Computed values

## unimolecular dissociation pathway Ni(OH)2⁻ → OH⁻ + Ni(OH) in vacuum
ωB97M-V//ωB97X-D3(BJ) results
remark: not checked against measurements
0 K dissociation energy: 3.94 eV

## bare Cu(111), reaction SiMe2(nBu)(NMe2) → SiMe2(nBu)* + NMe2* (SiMe2(nBu)(NMe2) = butyl(dimethylamino)dimethylsilane), 1.48 nm² cell
r2SCAN+rVV10 results
Bader charge of the reacting Cu atom at the transition state: 0.07 e
Bader charge of the reacting Si atom at the transition state: 2.44 e
Bader charge of the reacting N atom at the transition state: -1.12 e

## Fe(NO3)2(H2O)4⁺ (aq), octahedral, sextet, ligand bound by 2 O; ligand, in any protonation state: nitrate
B3LYP-D4/C-PCM with no outer waters results
max. harmonic vib. freq.: 3800 cm⁻¹

## hafnon (hafnium(IV) silicate), Si(Hf) defect, charge +2, spin 1, about C1 symmetry, nucleus: Hf with 8 O at 2.05 to 2.56 Å, 4.07 Å from the atom with the most spin
HSE06 results
remark: a lower, rearranged state exists; the isotropic part lacks core polarization
principal component of A(¹⁷⁷Hf) with the smallest absolute value: -7.55 MHz
principal component of A(¹⁷⁷Hf) with the second-largest magnitude: -8.18 MHz
principal component of A(¹⁷⁷Hf) with the largest absolute value: -8.52 MHz

## W (110), bare, reaction HfCp(NMe2)3 → C11H22HfN3* + H* (by C-H scission; HfCp(NMe2)3 = (cyclopentadienyl)tris(dimethylamido)hafnium) at a full inhibitor layer of butanal (bound by butanal → C4H7O* + ½ H2; 4.0 per nm²), less one molecule per cell,, 1.48 nm² slab cell, gas phase at 10 Pa
transition-state theory on optB88-vdW//r2SCAN+rVV10 results
remark: not checked against measurements; other bonds change too; with estimated vibrations
log10 of the reverse rate constant in s⁻¹ at 250 °C: -0.8

## elementary step Al(N(CH3)2)3Cl* → Al(N(CH3)2)3* + Cl* over the Al–Sc-terminated (111) surface of Al3Sc
optB88-vdW//rev-vdW-DF2 results
remark: this method puts whole depositions too far uphill
ΔE_rxn (species adsorbed separately): 0.07 eV

## hydroxylated alpha-Al2O3 (0001) surface with 15.3 bridging OH groups per square nanometre, reaction O-H* + O-Si(OEt)3* → (O)2Si(OEt)2* + EtOH (later ligand exchange; following O-H* + Si(OEt)4 → O-Si(OEt)3* + EtOH; the grafted Si is bonded to one O of the surface), 1.37 nm² surface cell
transition-state theory on rev-vdW-DF2//r2SCAN+rVV10 results
remark: r2SCAN+rVV10 missed its lab check on barriers
log10 of the rate coefficient for crossing the barrier, in s⁻¹, at 100 °C: -1.0
log10 of the rate coefficient for crossing the barrier, in s⁻¹, at 200 °C: 1.8
log10 of the rate coefficient for crossing the barrier, in s⁻¹, at 300 °C: 3.6
log10 of the rate coefficient for crossing the barrier, in s⁻¹, at 400 °C: 4.9

## H/Si0.5Ge0.5(100)-(2×1) at a coverage of 1 H per dimer atom, recoil ejection of GeH from the surface, kick along the outward normal to the group GeH as a whole, which has 2 Ge-Ge and 1 Ge-Si bonds to the surface and whose Ge lies 1.45 Å below the highest atom, 1.22 nm² cell at 0 K, one trajectory after a recoil of 8.735 eV
r2SCAN molecular dynamics results
maximum restoring force on GeH: 4.08 eV/Å
vertical displacement of GeH at maximum force: 1.09 Å
GeH exit angle relative to the normal as it clears the surface: 59 degrees
in-plane translational energy of GeH on leaving the surface: 0.85 eV
internal (rotational + vibrational) kinetic energy of the ejected GeH as it comes clear: 0.43 eV
kinetic energy of the substrate when the GeH group clears the surface: 0.79 eV

## an isolated pair of neutral Br and Ag atoms, lowest electronic state found, head-on collision, by centre-of-mass energy
scalar-relativistic Hartree-Fock results
remark: not checked against measurements
turning-point distance for a collision energy of 1000 eV: 0.656 Å
turning-point distance for a collision energy of 3000 eV: 0.4672 Å

## surface formed by adsorbing H atoms on bare amorphous InGaZnO4 at an areal density of 6.9 nm⁻², reaction 1/2 H2(g) → H(surface), 1.16 nm² surface cell
r2SCAN+rVV10 results
remark: not checked against measurements; a rebuilt layer, which a real surface needn't reach; one patch of a glass that a learned potential made
mean reaction energy between zero coverage and this coverage: -0.52 eV
mean energy change of the reaction on going from 5.2 nm⁻² to this coverage: -0.23 eV

## t-phase HfO2 (space group P42/nmc) with 6.25 cation% Si, in-plane lattice fixed to the polar phase's (111) plane at -1% biaxial strain, most stable orientation of this phase, one Hf30Si2O64 special quasirandom structure
r²SCAN results
remark: not checked against measurements; the tetragonal cell is distorted, and is tetragonal only on average
mean high-frequency relative permittivity: 4.59

## InCl3···SiH3N(CH3)2 reactant complex on the gas-phase ligand-exchange pathway to In(N(CH3)2)Cl2 + SiH3Cl, multiplicity: singlet
PBE0-D3(BJ)//ωB97X-D3(BJ) results
remark: not checked against measurements
ΔH(298 K) relative to separated reactants: -118.5 kJ/mol

## beta-trisilicon tetranitride [P63/m], V(Si) defect, charge -3, spin 1/2, about Cs symmetry, nucleus: Si with 4 N at 1.66 to 1.74 Å, 1.66 Å from the atom with the most spin
HSE06 results
remark: the isotropic part lacks core polarization
eigenvalue of A(²⁹Si) closest to zero: 23.2 MHz
intermediate-magnitude principal value of the ²⁹Si hyperfine tensor: 28.7 MHz
largest-magnitude principal value of the ²⁹Si hyperfine tensor: 28.8 MHz

## cubic NiAl (nickel monoaluminide) [Pm-3m], Cr substituting for Al at the (112) antiphase boundary, R = 1/2[11-1]
RPBE on r2SCAN geometries results
remark: not checked against measurements
ΔE_seg (site adjacent to the fault plane, nearest position, negative = segregation favored): -0.261 eV

## parallel-plate capacitor of wurtzite-type Al0.67Sc0.33N(0001) with both Pt(111) plates grounded, 8 cation planes thick, ordered alloy with zigzag chains of the rarer cation, fcc Pt strained to fit the film, single domain, with 1 N added for each outermost cation at its top interface, at the bottom electrode
RPBE on r2SCAN+rVV10 geometries results
remark: the same calculation in r2SCAN+rVV10 missed its lab check; an interface reacted; includes any change in the interface's bonding
change in the interfacial barrier EC − EF on ferroelectric switching (P away from minus toward the electrode): -0.34 eV

## reaction 2 Co(acac)3(g) + 9 Al(N(CH3)2)3(g) → Co2Al9(s) + 6 CH3CHCH2(g) + 15 CH3NCH2(g) + 6 C2H4(g) + 12 HCN(g) + 12 CO(g) + 57/2 H2(g), acac: acetylacetonate
ωB97M-V with measured sublimation enthalpies and rev-vdW-DF2's formation energy of the solid results
remark: this method missed its lab check
reaction enthalpy ΔH at T = 298 K: 57.35 eV